PET-OMat-S (machine-learned potential) run on monoclinic Mg3Zn5S8 [#6], neutral magnesium monovacancy (site 3 of 3), pure-element reservoirs, 32-atom supercell finished: E_form = 5.28 eV
SevenNet-l3i5 (machine-learned potential) run on tetragonal Ti2PdZn [#123], neutral antisite zinc on the titanium sublattice, referenced to the elemental phases, 32 atoms per supercell, biaxial ε_∥ = +2% in (001) finished: E_form = -0.18 eV
PET-OMAD-S (machine-learned potential) run on tetragonal Y2ScInN4 [#119], neutral nitrogen monovacancy (next to 2 In, 1 Sc and 3 Y), pure-element reservoirs, 32-atom supercell finished: E_form = 2.16 eV
spline MEAM (force field) run on cubic Si [#206], neutral silicon vacancy, pure-element reservoirs, 32-atom supercell finished: E_form = 2.22 eV; vs measured: Si (Fd-3m): vacancy formation energy 3.6 eV (EPR)
PBEsol run on hexagonal NaPt3B [#191], neutral boron monovacancy, pure-element reservoirs, 30-atom supercell finished: E_form = 1.93 eV
MACE-MPA-0 (machine-learned potential) run on monoclinic ZrTa4C5 [#12], neutral oxygen interstitial, pure-element reservoirs, 30-atom supercell finished: E_form = 1.79 eV
PBEsol run on orthorhombic Li2VAlO4 [#59], neutral antisite vanadium on the lithium sublattice, pure-element reservoirs, 32-atom supercell finished: E_form = 2.76 eV
PBE run on Rb2Sn2O3 [R-3m], neutral Rb vacancy (site 2 of 2), 28-atom cell, from the pure elements finished: E_form = 2.32 eV
PBE run on AuBe5-type ZrNi5 [#216], neutral nickel monovacancy (16-fold site), 24-atom supercell, Zr-rich conditions finished: E_form = 1.05 eV
r2SCAN run on Sc3AlN4 [R-3m], neutral Sc vacancy (site 1 of 2), 32-atom cell, from the pure elements finished: E_form = 10.24 eV
r2SCAN run on hexagonal NbSiC2 [#186], neutral antisite silicon on the niobium sublattice, pure-element reservoirs, 32-atom supercell finished: E_form = -0.11 eV
r2SCAN+rVV10 run on monoclinic W2GeSi3 [#6], neutral tungsten monovacancy (next to 1 Ge and 9 Si), pure-element reservoirs, 24-atom supercell (remark: doubtful: it includes the strain energy of another functional's geometry) finished: E_form = 3.27 eV
PBEsol run on tetragonal CdHg2ZnTe4 [#82], neutral antisite zinc on the mercury sublattice (site 2 of 2), pure-element reservoirs, 32-atom supercell finished: E_form = -0.40 eV
r2SCAN run on tetragonal Y2InCu [#123], neutral antisite copper on the indium sublattice, pure-element reservoirs, 32-atom supercell finished: E_form = 0.64 eV
r2SCAN run on In2PAs [R3m], neutral As-on-In antisite (next to 4 As), 32-atom cell, from the pure elements finished: E_form = 2.06 eV
SevenNet-l3i5 (machine-learned potential) run on TaNb3Se8 [P2/m], neutral Se vacancy (site 2 of 4), 24-atom cell, from the pure elements finished: E_form = 2.50 eV